{"formula": "Au8In2Sb", "sg": "C2/m", "xc": "DFT-r2SCAN", "energy of formation [eV/atom]": -0.04}
{"formula": "Sm5Pt2O12", "sg": "C2/m", "xc": "DFT-r2SCAN", "nearest neighbours (Pt–O) [Å]": 1.98, "nearest neighbours (Sm–O) [Å]": 2.32}
{"formula": "Fr2PSe5", "sg": "P-1, no. 2", "xc": "r²SCAN+rVV10", "field gradient Vzz (P) [×10²¹ V/m²]": 3.26, "field gradient's asymmetry (P)": 0.45}
{"formula": "sodium iron phosphate", "sg": "Pnma, no. 62", "xc": "r²SCAN+U", "Curie Weiss temperature [K]": -8.9}
{"formula": "HfCl2", "sg": "P21/m", "xc": "DFT-HSE06", "theoretical band gap [eV]": 1.32}
{"formula": "Ni3Cu", "sg": "Cmmm", "xc": "DFT-r2SCAN", "field gradient Vzz (Cu) [×10²¹ V/m²]": 0.17, "field gradient's asymmetry (Cu)": 0.40, "quadrupole coupling size (Cu) [MHz]": 0.909, "highest NQR line (Cu) [MHz]": 0.466}
{"formula": "Eu2BiNbO6", "sg": "C2/m, no. 12", "xc": "DFT-r2SCAN", "magnetisation [T]": 1.12}
{"formula": "CrSe2", "sg": "P63/mmc", "xc": "r²SCAN+rVV10", "mean Bader basin volume (Cr) [Å³]": 10.1, "mean Bader basin volume (Se) [Å³]": 25.3}
{"formula": "Fr2OsBrClF4", "sg": "Fmm2, no. 42", "xc": "DFT-r2SCAN", "mean electron mass [m_e]": 26.00}
{"formula": "TcBe8Al3", "sg": "P3m1", "xc": "DFT-r2SCAN", "absorption of a small sphere in water (400 to 700 nm) [μm²/μm³]": 10, "absorption of a small sphere in water (700 to 1350 nm) [μm²/μm³]": 3.7}
{"formula": "Er6Co2Ga", "sg": "Immm, no. 71", "xc": "DFT-r2SCAN", "volume [Å³/atom]": 23.3}
{"formula": "zincochromite (zinc chromite)", "xc": "r²SCAN+U shifted to the HSE06 gap", "onset of direct absorption at 10 per μm [eV]": 5.21, "direct absorption at 589 nm [per μm]": 0.00, "efficiency of an ideal solar cell 0.5 μm thick by direct absorption [%]": 0.0}
{"formula": "Na3N", "sg": "Pm-3m", "xc": "r²SCAN+rVV10", "nearest neighbours (Na–N) [Å]": 2.35}
{"formula": "Pd3Pt2Ga2", "sg": "C2/m, no. 12", "xc": "DFT-r2SCAN", "mean Bader charge (Pd) [e]": -0.13, "mean Bader charge (Pt) [e]": -0.63, "mean Bader charge (Ga) [e]": 0.83}
{"formula": "Hf2VS4", "sg": "C2/m, no. 12", "xc": "DFT-r2SCAN", "net moment [μB/atom]": 0.00}
{"formula": "La3PtCu", "sg": "C2/m", "xc": "DFT-r2SCAN", "volume [Å³/atom]": 28.6}